According to DFT (r2SCAN), SrAs2P (space group #12) has a bulk modulus K of 46 GPa. According to r2SCAN+rVV10, Pmc21 InGaN2(100) [wurtzite (11-20)] on Imma Zn2SnO4(101) [spinel (111)] has an interface separation energy of 1.70 J/m2, a d_min (film–substrate) of 1.90 Å and an interface dipole barrier of 1.18 eV. At the r2SCAN+rVV10 level, Fm-3m Ag(100) on I41/a BaWO4(001) shows a d_min (film–substrate) of 2.51 Å and an interface dipole barrier of 0.757 eV. At the r2SCAN+rVV10 level, Ta(110) on Ti-ended Ti2SnC(0001) (211 MAX structure) shows a work of interfacial separation per unit area of 4.66 J/m2, a W_adh (upper limit 2 × metal surface energy) of 4.66 J/m2, a θ_c of 51.0 ° and a metal–substrate distance of 2.46 Å. At the DFT (r2SCAN) level, Y2CuAl3 (space group R-3m) (partner: Al(111), face: (1 0 1)) shows a W_adh with Al(111) (DFT, r²SCAN) of 2.16 J/m2. At the r2SCAN+rVV10 level, the Fddd TiGe2(001)/Pm-3m LaB6(111) interface, coincidence cell 2 shows an interface separation energy of 1.95 J/m2, a d_min (film–substrate) of 2.15 Å and a contact potential difference of -0.0147 eV. According to DFT (r2SCAN), La2CdO4 (space group Pnma) has a ΔE_f of -2.91 eV/atom. According to r2SCAN+rVV10, the I4/mmm Sr2ZnN2(110)/P21/m TiS3(001) interface has an interface separation energy of 0.595 J/m2, a d_min (film–substrate) of 3.13 Å and an interface dipole barrier of -1.84 eV.